Calculated properties

Formula, Case, Functional, Remark, Result
cubic ZnSe, "tin substitutional on zinc (Sn_Zn), +2 charge state, excluding phonon scattering by free carriers", HSE06 (partly with r2SCAN force constants) + T-matrix and Boltzmann transport, the same calculation in r2SCAN missed its lab check on dopants that give free carriers; the defect's scattering is probably a little low; the change in the bonds probably reaches beyond the atoms calculated, lattice heat conductivity for 1 × 10¹⁷ defects per cubic centimetre at 300 K 17.5 W/m·K; 300 K lattice thermal conductivity at a defect density of 1E18 cm-3 17.5 W/m·K; lattice thermal conductivity at 300 K for a defect concentration of 1 × 10¹⁹ cm⁻³ 17.0 W/m·K; 300 K lattice thermal conductivity at a defect density of 1E20 cm-3 13.7 W/m·K; 300 K lattice thermal conductivity at a defect density of 1E21 cm-3 7.11 W/m·K
tetragonal (P42/nmc) ZrO2 with Sc on 6.25% of the cation sites and compensating vacancies on 1.56% of the O sites, "clamped to the polar phase's (001) plane at 0% biaxial strain, in its own lowest orientation, one quasi-random Zr30Sc2O63 cell", DFT (LDA), the same calculation in r2SCAN+rVV10 missed its lab check, "εr^S (static, mean) 43.0; static relative permittivity perpendicular to the film plane, strain held fixed, 4-fold axis lying in the plane 53.4; lowest principal static dielectric constant at constant strain 20.6; intermediate principal static dielectric constant at constant strain 51.9; highest principal component of the static clamped-strain permittivity 56.4"